Computed values

Crystal & Space group & System & Method & Remark & Result \\
\hline
N vacancy with added OH near the interface of Si3N4 on the polar faces of GaN & - & 1.2 Å deep in a-Si$_3$N$_4$ on Ga-face GaN (0001), interface 1 & r2SCAN & one site in one model; a metastable level in HSE06; the passivant doesn't stay bonded at the defect; the same calculation in HSE06 missed its lab check & thermodynamic charge transition level ε(+2/+1) referenced to the GaN valence band maximum 2.09 eV; thermodynamic charge transition level ε(+1/0) referenced to the GaN valence band maximum 1.41 eV \\
Si$_{40}$O$_{40}$N$_{18}$C$_{10}$H$_{14}$ model of amorphous SiOCN with 11 at.% hydrogen & - & reaction Si-N + HBr → Si-Br + H-N of one molecule with one Si-N bond, minimum over the sampled bonds of this type & r2SCAN on r2SCAN+rVV10 geometries & barely checked against measurements; the glass is a bond-switching model; probably about 0.2 eV too low, to judge by coupled cluster on molecules; the attacked bond doesn't fully break & relative TS energy ΔE$_{TS}$ (w.r.t. the gas-phase reactant and guest-free glass) 0.38 eV \\
platinum monosilicide & Pnma, No. 62 & free-standing 1.17 nm diameter [100] nanowire, 40 atoms per unit cell, composition Pt$_{20}$Si$_{20}$, T = 300 K, transport along the wire axis & r2SCAN & not checked against measurements; partly reconstructed from the ideal cut & ballistic conductance at -0.2 eV relative to the Fermi level 4.92 G₀; ballistic conductance at -0.1 eV relative to the Fermi level 3.75 G₀; ballistic conductance at +0.1 eV relative to the Fermi level 5.01 G₀; ballistic conductance at +0.2 eV relative to the Fermi level 4.11 G₀ \\
4H-carborundum & - & magnesium-carbon pair (MgSi–CSi), 4H polytype, charge -2, on the Si site with 4 C at 1.88 to 1.89 Å, atom: C with 3 Si at 1.80 to 1.81 Å and 1 Mg at 2.08 Å, 2.1 Å from the defect & r2SCAN & - & net Bader charge on C in the ground state -2.76 e; Bader charge difference Δq of C (defective minus pristine crystal) -0.03 e \\
(101) surface of α-cristobalite SiO$_2$ with 4.9 Q³ silanols/nm² & - & band of the O-H stretch of weakly hydrogen-bonded OH bonded to Si (the higher in wavenumber of 2 such; 2 modes per cell) at the reacting site before the step O-H* + Ir(EtCp)(cod) → O-Ir(cod)* + EtCpH (cod = 1,5-cyclooctadiene), A$_{cell}$ = 1.6 nm² & PBEsol & such values missed their lab check in r2SCAN+rVV10 & mean harmonic wavenumber weighted by IR intensity 3588 cm-1 \\
amorphous InGaZnO4 with 6.9 OH per nm² & - & band of the C-N stretch of NH bonded to C and Si (mixed with the rock of CH3 bonded to C; Si-N stretch of NH bonded to C and Si; one mode per cell) at the reacting site before the step O-H* + O-SiH2(NHtBu)* → (O)2SiH2* + tBuNH2 (earlier: SiH2(NHtBu)2 binds at O-H and loses NHtBu as tBuNH2), 1.2 nm² cell & r2SCAN+rVV10 & not checked against measurements; one small patch, and a learned potential made the glass & I$_{IR}$ per cell (E ⊥ surface) 7.8 km/mol \\
polar o-HfO$_2$ (Pca21) with 12.5% La on the cation sublattice in adjacent-site clusters and 3.12% compensating vacancies on the O sublattice & - & Hf$_{28}$La$_4$O$_{62}$ cell at zero stress, coherent polarization reversal via the tetragonal structure & r2SCAN+rVV10 & this method missed its lab check; the polar phase is strongly distorted; real films switch at far lower fields & intrinsic switching field from the maximum slope of the energy path, forward 5.6 MV/cm; intrinsic coercive field from max. dE/dP along the path, backward switching 5.6 MV/cm \\
Al$_3$InAs$_4$ & P$\bar{4}$3m, No. 215 & titanium at the aluminum position (TiAl), chemically ordered alloy, growth conditions giving the lowest formation energy, Δμ(Ti) = -1.36 eV, Δμ(Al) = -0.47 eV with respect to elemental Ti and Al & r2SCAN with HSE06 band edges & the defect may not keep this charge in a larger cell; not checked against measurements & E$_f$(q = -2, E$_F$ = E$_{VBM}$) 6.02 eV \\
InN:Te (P63mc, [Te] = 2.0×10²¹ cm⁻³, 6.25% of N sites) & - & without spin-orbit coupling, periodic arrangement of neutral dopant atoms, undoped bulk r2SCAN cell dimensions & LAK on r2SCAN geometries & not checked against measurements & E$_F$ relative to the CB edge 1.917 eV \\
wurtzite aluminium nitride & - & platinum at the aluminum position (PtAl), charge -1, spin 1, about Cs symmetry, nucleus: N with 3 Al at 1.84 to 1.85 Å and 1 Pt at 2.17 Å, 2.17 Å from the atom with the most spin & HSE06 & - & isotropic ¹⁴N hfcc 11.4 MHz; nitrogen-14 anisotropic hyperfine parameter (A∥ − a)/2 4.12 MHz; ¹⁴N NQCC 2.28 MHz; asymmetry of the EFG tensor 0.06; local spin population from Voronoi analysis 0.178 electrons; spin-up minus spin-down s occupation in the atom's PAW sphere 0.010 electrons \\
amorphous Ga-Zn-O with Ga:Zn = 1:5 & - & Zn atom (bonded to 4 O; 3.90 Å from the defect) at an O vacancy with one H 2.4 Å away (charge -1; as H on metal; the missing O was bonded to 4 Zn; the metals nearest to the vacant site are Zn at 1.6 Å, Zn at 1.6 Å, Zn at 1.8 Å, Zn at 2.3 Å and Zn at 3.2 Å) & r2SCAN & such values missed their lab check; a learned potential made the glass; the structure isn't a minimum in HSE06; it may ionize in a larger cell; metals trap two of the electrons, and in HSE06 such forms are almost never as stable as charge +1 & ⁶⁷Zn quadrupolar coupling constant C_Q -14.2 MHz; asymmetry η$_Q$ of the quadrupole coupling tensor 0.73 \\
one adsorbed zirconium atom at a step with a triangular microfacet (B type) on the (111) surface of copper & - & - & PBEsol & the same calculation in r2SCAN+rVV10 missed its lab check on barriers; the adatom is metastable, as it's lower once it enters or rearranges the surface & activation energy for adatom hopping on the upper terrace 0.029 eV; hop barrier for an adatom attached at the step's foot, moving along the step 0.198 eV; activation energy for hopping down over the step edge, starting at the upper edge 1.152 eV; excess energy of the hop-down transition state over the terrace-hop transition state 1.123 eV; E$_{ex}$ for descent of the step (from the upper edge) 0.041 eV; Ehrlich-Schwoebel (ES) barrier, exchange mechanism, as descent saddle minus terrace saddle 0.012 eV \\
reaction Mo((CH3)3CN)2(N(CH3)2)2* → Mo(CH3C(CH2)(CH3)N)((CH3)3CN)(N(CH3)2)2* + H* on Mo(321) precovered with 7.8 H per nm² & - & lateral cell area: 1.67 nm² & rev-vdW-DF2 & this method missed its lab check on clean surfaces' barriers & forward activation barrier from the adsorbed reactant 0.57 eV; transition-state energy relative to the gas-phase reactant -3.55 eV; change in transition-state energy from the clean surface, with both energies relative to the gas 0.53 eV \\
O atom in an interstitial position near the boundary between monoclinic HfO$_2$(001) and amorphous SiO$_2$ & - & 0.3 Å into the monoclinic HfO2 from interface 2, bonded to 2 O at charge +2, bonded to 2 Hf + 1 Si at charge -2 & TASK & one site in one model; the same calculation in HSE06 missed its lab check & E(0/-2) − E$_v$, m-HfO$_2$ 1.81 eV \\
amorphous In-Ga oxide (In:Ga = 1:2) & - & O atom (bonded to 1 In and 2 Ga; 3.64 Å from the defect) at interstitial H (charge +1; as a hydroxyl; nearest metals Ga at 2.4 Å, In at 2.6 Å, In at 2.7 Å, In at 3.0 Å and Ga at 3.1 Å) & LAK on r2SCAN geometries & such values missed their lab check; a learned potential made the glass & ¹⁷O quadrupole coupling C_Q (eQV_zz/h) 4.54 MHz \\
solution-phase equilibrium C$_2$H$_8$N$_2$ + [Mn(C$_2$H$_8$N$_2$)(H$_2$O)$_4$]²⁺ ⇌ [Mn(C$_2$H$_8$N$_2$)$_2$(H$_2$O)$_2$]²⁺ + 2 H$_2$O (solvent: water) & - & ligand, in any protonation state: ethylenediamine & LC-ωPBE-D3(BJ)/SMD//B3LYP-D4 with no outer waters & the same calculation in ωB97M-V/SMD missed its lab check; the method's mean absolute error on like measurements is 10.4 log units & binding constant expressed as log10 K at 25 °C 9.3 \\